Simulation summary

r²SCAN+D3(BJ) gives C16H6F4N2O2 [P2_1/c] (under 6 GPa pressure) (remark: doubtful: two programs disagree under rVV10) a CBM effective mass of 3.96 m₀. PBEsol predicts that GeSc2S4 [I-4m2] (remark: doubtful: the gap is so narrow that the bands may be inverted) has a CBM effective mass of 0.43 m₀. AM05 predicts that SrSi4O9 [C2] has a CBM effective mass of 0.55 m₀. PBEsol gives In4Al2P5As [P3m1] (biaxial ε_∥ = +1.6%, (0001) plane) a CBM effective mass of 0.07 m₀. PBEsol+D3(BJ) gives NaAg2AlF6 [Fm-3m] (under 4.5 GPa pressure) a CBM effective mass of 0.45 m₀. rSCAN predicts that Mn3WO6 [R-3] (ε_[11-20] = -1%, uniaxial) (remark: not the ground state; doubtful) has a CBM effective mass of 1.79 m₀. PBEsol predicts that Cd5Mg2Te7 [R3m] (ε_[0001] = -1.6%, uniaxial) has a CBM effective mass of 0.08 m₀. optPBE-vdW predicts that Pb2CdHgSe4 [P3m1] has a CBM effective mass of 0.11 m₀. TASK gives In2VAsO8 [I-4] (remark: doubtful) a CBM effective mass of 3.16 m₀. r2SCAN predicts that PbSnHgSe3 [P2_1/m] has a CBM effective mass of 0.24 m₀. HSE06 gives BaSr2Mg3O6 [C2] a CBM effective mass of 0.41 m₀. LDA gives Mg2CdI6 [C2/m] (under 4 GPa pressure) a CBM effective mass of 0.40 m₀.